DFT results

We ran BEEF-vdW on a cadmium dopant on a molybdenum site (Cd_Mo) (10-fold site) in monoclinic MoAl4 intermetallic (Cm, no. 8) (1 of 6 replaced) (remark: doubtful: it includes the strain energy of another functional's geometry) and found that its substitution energy is 2.82 eV.
We ran r²SCAN+D3(BJ)-ATM on a neutral hydrogen interstitial (H_i) in tetragonal Sc4CSb2 (I4/mmm, no. 139) (35-atom supercell) and found that its electronic density of states near the Fermi level (within about 0.4 eV) is 0.673 states/eV per atom.